Calculated properties

Calculations on the reaction SiCl2(g) + H* → SiHCl2* (insertion in a surface bond) at a surface Si atom on H-terminated 4H-SiC(112̄0) (1.07 nm² supercell) with transition-state theory on rev-vdW-DF2//r2SCAN+rVV10 (remark: not checked against measurements) yield a log10 of the rate of crossing the barrier in s⁻¹ (from the gas at 1 Torr, per free site, 1100 °C) of -0.1, a log10 of the rate of crossing the barrier in s⁻¹ (from the gas at 1 Torr, per free site, 1350 °C) of 0.2, a log10 of the rate of crossing the barrier in s⁻¹ (from the gas at 1 Torr, per free site, 1600 °C) of 0.5, a log10 of the rate constant of crossing the barrier in s⁻¹ (from the adsorbed state, 1100 °C) of 8.8, a log10 of the rate constant of crossing the barrier in s⁻¹ (from the adsorbed state, 1350 °C) of 9.3 and a log10 of the rate constant of crossing the barrier in s⁻¹ (from the adsorbed state, 1600 °C) of 9.7.
With transition-state theory on RPBE//r2SCAN+rVV10, we obtain for the etch step (*O)3Si(OH) + HCl(g) → (*O)3SiCl + H2O(g) (HCl replacing OH) on OH-terminated a-SiO₂, 4.1 OH/nm² (Si site with initial Si–O bond lengths of 1.59, 1.61, 1.64 and 1.65 Å, cell area 1.45 nm²) (remark: r2SCAN+rVV10 missed its lab check on barriers; a lower path may exist; one patch of a glass that a learned potential made; one site of one small amorphous model; the surface is metastable, as it has a lower form) a log10 of the rate of crossing the barrier in s⁻¹ (from the gas at 1 Torr, per free site, 25 °C) of -23.5, a log10 of the rate of crossing the barrier in s⁻¹ (from the gas at 1 Torr, per free site, 250 °C) of -12.3, a log10 of the rate of crossing the barrier in s⁻¹ (from the gas at 1 Torr, per free site, 600 °C) of -6.3 and a log10 of the rate constant of crossing the barrier in s⁻¹ (from the adsorbed state, 25 °C) of -15.7.
Calculations on the etch step (*Ge)2GeCl2 + Cl2(g) → (*Ge)GeCl3 + *GeCl (Cl2 breaking the Ge-Ge back bond; once the site has reacted with 1 Cl2) on mono-Cl-terminated Ge(100)-(2×1) (one Cl bonded to each dimer atom) (1.28 nm² supercell) with transition-state theory on HSE06-D3(BJ)//r2SCAN+rVV10 (remark: r2SCAN+rVV10 missed its lab check on barriers; a lower path may exist; includes the strain of a crowded layer) yield a log10 of the rate of crossing the barrier in s⁻¹ (from the gas at 1 Torr, per free site, 25 °C) of -4.3, a log10 of the rate of crossing the barrier in s⁻¹ (from the gas at 1 Torr, per free site, 250 °C) of -1.5, a log10 of the rate of crossing the barrier in s⁻¹ (from the gas at 1 Torr, per free site, 600 °C) of 0.2, a log10 of the rate constant of crossing the barrier in s⁻¹ (from the adsorbed state, 25 °C) of 1.8 and a log10 of the rate constant of crossing the barrier in s⁻¹ (from the adsorbed state, 250 °C) of 5.9.
With transition-state theory on rev-vdW-DF2//r2SCAN+rVV10, we obtain for the reaction SiF4(g) → SiF3* + F* (dissociative adsorption) at the two atoms of one dimer (bare Si and bare Si) on otherwise passivated Si(001)-(2×1):H surface (cell area 2.36 nm²) (remark: r2SCAN+rVV10 missed its lab check on barriers) a log10 of the rate of crossing the barrier in s⁻¹ (from the gas at 1 Torr, per free site, 400 °C) of 1.5, a log10 of the rate of crossing the barrier in s⁻¹ (from the gas at 1 Torr, per free site, 600 °C) of 1.7, a log10 of the rate of crossing the barrier in s⁻¹ (from the gas at 1 Torr, per free site, 800 °C) of 1.9, a log10 of the rate of crossing the barrier in s⁻¹ (from the gas at 1 Torr, per free site, 1000 °C) of 2.1, a log10 of the rate constant of crossing the barrier in s⁻¹ (from the adsorbed state, 400 °C) of 10.0 and a log10 of the rate constant of crossing the barrier in s⁻¹ (from the adsorbed state, 600 °C) of 10.4.
With transition-state theory on HSE06-D3(BJ)//r2SCAN+rVV10, we obtain for the reaction Mo(CO)6 → Mo(CO)5* + CO (neutral ligand's displacement) on β-Si3N4(0001) with 6.0 NH2 and 6.0 NH per nm² (1.50 nm² cell) (remark: not checked against measurements) a log10 of the rate of crossing the barrier in s⁻¹ (from the gas at 1 Torr, per free site, 100 °C) of -11.7, a log10 of the rate of crossing the barrier in s⁻¹ (from the gas at 1 Torr, per free site, 200 °C) of -9.0, a log10 of the rate of crossing the barrier in s⁻¹ (from the gas at 1 Torr, per free site, 300 °C) of -7.2, a log10 of the rate of crossing the barrier in s⁻¹ (from the gas at 1 Torr, per free site, 400 °C) of -5.9, a log10 of the rate constant of crossing the barrier in s⁻¹ (from the adsorbed state, 100 °C) of -5.8 and a log10 of the rate constant of crossing the barrier in s⁻¹ (from the adsorbed state, 200 °C) of -1.9.
With transition-state theory on rev-vdW-DF2//r2SCAN+rVV10, we obtain for the ligand transfer F* + GeCl4 → Cl* + GeFCl3, which hands Cl to a top Al atom (originally bonded to 3 O and 3 F) on fluorinated α-Al₂O₃(0001) with 15.3 F/nm² (1.37 nm² supercell) (remark: r2SCAN+rVV10 missed its lab check on barriers; a lower path may exist; a surface atom is also pulled from its site) a log10 of the rate of crossing the barrier in s⁻¹ (from the gas at 1 Torr, per free site, 150 °C) of -34.9, a log10 of the rate of crossing the barrier in s⁻¹ (from the gas at 1 Torr, per free site, 250 °C) of -27.9, a log10 of the rate of crossing the barrier in s⁻¹ (from the gas at 1 Torr, per free site, 350 °C) of -23.1, a log10 of the rate constant of crossing the barrier in s⁻¹ (from the adsorbed state, 150 °C) of -26.3, a log10 of the rate constant of crossing the barrier in s⁻¹ (from the adsorbed state, 250 °C) of -18.9 and a log10 of the rate constant of crossing the barrier in s⁻¹ (from the adsorbed state, 350 °C) of -13.8.
With transition-state theory on rev-vdW-DF2//r2SCAN+rVV10, we obtain for the ligand transfer F* + SiCl4 → Cl* + SiFCl3, which hands Cl to a top Zr atom (originally bonded to 6 F) on (1̄11) face of β-ZrF₄ (1.80 nm² supercell) (remark: r2SCAN+rVV10 missed its lab check on barriers) a log10 of the rate of crossing the barrier in s⁻¹ (from the gas at 1 Torr, per free site, 150 °C) of -7.4, a log10 of the rate of crossing the barrier in s⁻¹ (from the gas at 1 Torr, per free site, 250 °C) of -5.9, a log10 of the rate of crossing the barrier in s⁻¹ (from the gas at 1 Torr, per free site, 350 °C) of -4.9, a log10 of the rate constant of crossing the barrier in s⁻¹ (from the adsorbed state, 150 °C) of -0.4, a log10 of the rate constant of crossing the barrier in s⁻¹ (from the adsorbed state, 250 °C) of 1.8 and a log10 of the rate constant of crossing the barrier in s⁻¹ (from the adsorbed state, 350 °C) of 3.3.
Calculations on the etch step (*Ge)2(*SiH)Ge(OH) + H2O(g) → (*Ge)(*SiH)Ge(OH)2 + *GeH (H2O breaking the Ge-Ge back bond) on (100) surface of Si₀.₅Ge₀.₅ in the 2×1 reconstruction with one H at each end of every dimer (cell area 1.22 nm²) with transition-state theory on HSE06-D3(BJ)//r2SCAN+rVV10 with a ωB97M-V cluster correction (remark: r2SCAN+rVV10 missed its lab check on barriers; one random arrangement of the alloy) yield a log10 of the rate of crossing the barrier in s⁻¹ (from the gas at 1 Torr, per free site, 25 °C) of -19.7, a log10 of the rate of crossing the barrier in s⁻¹ (from the gas at 1 Torr, per free site, 250 °C) of -10.6, a log10 of the rate of crossing the barrier in s⁻¹ (from the gas at 1 Torr, per free site, 600 °C) of -5.6, a log10 of the rate constant of crossing the barrier in s⁻¹ (from the adsorbed state, 25 °C) of -17.3, a log10 of the rate constant of crossing the barrier in s⁻¹ (from the adsorbed state, 250 °C) of -5.3 and a log10 of the rate constant of crossing the barrier in s⁻¹ (from the adsorbed state, 600 °C) of 1.1.
Calculations on the ligand transfer F* + BCl3 → Cl* + BFCl2, which hands Cl to a top Zr atom (originally bonded to 5 F and 3 O; already with 2 Cl in place of as many F) on fluorinated monoclinic ZrO2(-111), with 18.0 F per nm² (1.33 nm² cell) with transition-state theory on ωB97M-V//r2SCAN+rVV10 (remark: r2SCAN+rVV10 missed its lab check on barriers; a surface atom is also pulled from its site; the starting surface has a lower form; the surface is metastable, as it has a lower form) yield a log10 of the rate of crossing the barrier in s⁻¹ (from the gas at 1 Torr, per free site, 150 °C) of -5.2, a log10 of the rate of crossing the barrier in s⁻¹ (from the gas at 1 Torr, per free site, 250 °C) of -4.0, a log10 of the rate of crossing the barrier in s⁻¹ (from the gas at 1 Torr, per free site, 350 °C) of -3.3, a log10 of the rate constant of crossing the barrier in s⁻¹ (from the adsorbed state, 150 °C) of -0.2, a log10 of the rate constant of crossing the barrier in s⁻¹ (from the adsorbed state, 250 °C) of 1.9 and a log10 of the rate constant of crossing the barrier in s⁻¹ (from the adsorbed state, 350 °C) of 3.4.
With transition-state theory on rev-vdW-DF2//r2SCAN+rVV10, we obtain for the reaction O-H* + Si2Cl6 → O-Si(SiCl3)Cl2* + HCl (first ligand exchange; SiCl3 = trichlorosilyl) on OH-covered bixbyite In₂O₃(111), bridging OH site density 3.4 per nm² (1.78 nm² supercell) (remark: r2SCAN+rVV10 missed its lab check on barriers; other bonds change too) a log10 of the rate of crossing the barrier in s⁻¹ (from the gas at 1 Torr, per free site, 400 °C) of 4.3, a log10 of the rate constant of crossing the barrier in s⁻¹ (from the adsorbed state, 100 °C) of 6.4, a log10 of the rate constant of crossing the barrier in s⁻¹ (from the adsorbed state, 200 °C) of 7.6, a log10 of the rate constant of crossing the barrier in s⁻¹ (from the adsorbed state, 300 °C) of 8.3 and a log10 of the rate constant of crossing the barrier in s⁻¹ (from the adsorbed state, 400 °C) of 8.8.
Calculations on the reaction SiH4(g) → SiH3* + H* (dissociative adsorption; SiH3 goes to the Al adatom and H to the Al rest atom) at an adatom and the nearest rest atom (bare Al and bare Al) on bare AlN(0001) with a (2×2) Al adatom reconstruction (cell area 1.00 nm²) with transition-state theory on RPBE//r2SCAN+rVV10 (remark: r2SCAN+rVV10 missed its lab check on barriers; other bonds change too) yield a log10 of the rate of crossing the barrier in s⁻¹ (from the gas at 1 Torr, per free site, 1100 °C) of 2.2, a log10 of the rate of crossing the barrier in s⁻¹ (from the gas at 1 Torr, per free site, 1350 °C) of 2.5 and a log10 of the rate of crossing the barrier in s⁻¹ (from the gas at 1 Torr, per free site, 1600 °C) of 2.7.
Calculations on the reaction N2H4(g) → NH2* + NH2* (dissociative adsorption; NH2 goes to the Ga rest atom and NH2 to the Ga adatom) at an adatom and the nearest rest atom (bare Ga and bare Ga) on clean GaN(0001) with a 2×2 Ga-adatom reconstruction (1.05 nm² supercell) with transition-state theory on rev-vdW-DF2//r2SCAN+rVV10 (remark: r2SCAN+rVV10 missed its lab check on barriers) yield a log10 of the rate of crossing the barrier in s⁻¹ (from the gas at 1 Torr, per free site, 700 °C) of 4.6, a log10 of the rate of crossing the barrier in s⁻¹ (from the gas at 1 Torr, per free site, 900 °C) of 4.2, a log10 of the rate of crossing the barrier in s⁻¹ (from the gas at 1 Torr, per free site, 1100 °C) of 4.0, a log10 of the rate constant of crossing the barrier in s⁻¹ (from the adsorbed state, 700 °C) of 8.2, a log10 of the rate constant of crossing the barrier in s⁻¹ (from the adsorbed state, 900 °C) of 9.1 and a log10 of the rate constant of crossing the barrier in s⁻¹ (from the adsorbed state, 1100 °C) of 9.8.
With transition-state theory on r2SCAN+rVV10, we obtain for the reaction SiH3CH3(g) → SiH2CH3* + H* (dissociative adsorption) at the two atoms of one dimer (bare Si and bare Si) on clean Si(001)-2×1, with one Ga atom just under the site (2.36 nm² cell) (remark: this method missed its lab check on barriers) a log10 of the rate of crossing the barrier in s⁻¹ (from the gas at 1 Torr, per free site, 400 °C) of 3.1, a log10 of the rate of crossing the barrier in s⁻¹ (from the gas at 1 Torr, per free site, 600 °C) of 2.8, a log10 of the rate of crossing the barrier in s⁻¹ (from the gas at 1 Torr, per free site, 800 °C) of 2.7, a log10 of the rate of crossing the barrier in s⁻¹ (from the gas at 1 Torr, per free site, 1000 °C) of 2.6, a log10 of the rate constant of crossing the barrier in s⁻¹ (from the adsorbed state, 400 °C) of 9.7 and a log10 of the rate constant of crossing the barrier in s⁻¹ (from the adsorbed state, 600 °C) of 10.3.
Calculations on the etch step CH2F2(g) → CH2F (on 1 O and 1 Ti) + F (on 1 Ti) (CH2F2 breaking its C-F bond) on adsorbate-free anatase TiO₂(101) (cell area 1.16 nm²) with transition-state theory on r2SCAN+rVV10 (remark: not checked against measurements) yield a log10 of the rate of crossing the barrier in s⁻¹ (from the gas at 1 Torr, per free site, 25 °C) of -11.0, a log10 of the rate of crossing the barrier in s⁻¹ (from the gas at 1 Torr, per free site, 250 °C) of -5.6, a log10 of the rate of crossing the barrier in s⁻¹ (from the gas at 1 Torr, per free site, 600 °C) of -2.6, a log10 of the rate constant of crossing the barrier in s⁻¹ (from the adsorbed state, 25 °C) of -9.6, a log10 of the rate constant of crossing the barrier in s⁻¹ (from the adsorbed state, 250 °C) of -0.4 and a log10 of the rate constant of crossing the barrier in s⁻¹ (from the adsorbed state, 600 °C) of 4.5.
With transition-state theory on RPBE//r2SCAN+rVV10, we obtain for the reaction Zn(CH3)2(g) → ZnCH3* + CH3* (dissociative adsorption; ZnCH3 goes to the As atom and CH3 to the Ga atom) at two bonded surface atoms (bare Ga and bare As) on clean (110)-oriented GaAs surface (1.35 nm² supercell) (remark: r2SCAN+rVV10 missed its lab check on barriers; a barrierless path may exist; a lower path may exist) a log10 of the rate of crossing the barrier in s⁻¹ (from the gas at 1 Torr, per free site, 400 °C) of -2.3, a log10 of the rate of crossing the barrier in s⁻¹ (from the gas at 1 Torr, per free site, 550 °C) of -1.6 and a log10 of the rate of crossing the barrier in s⁻¹ (from the gas at 1 Torr, per free site, 700 °C) of -1.0.